Within PBEsol on HSE06 geometries, a Zn-on-Al substitution next to a Ge-on-Al substitution in aluminium nitride (charge +1, spin 1/2, about C1 symmetry, nucleus: N with 3 Al at 1.90 Å and 1 Zn at 2.22 Å, with the most spin) is found to have an a_iso(¹⁴N) of 10.6 MHz, an axial part b of the ¹⁴N hyperfine interaction (A∥ = a_iso + 2b) of 18.9 MHz, a quadrupolar coupling constant CQ for nitrogen-14 of 3.66 MHz and a Voronoi spin population of the atom of 0.399 electrons.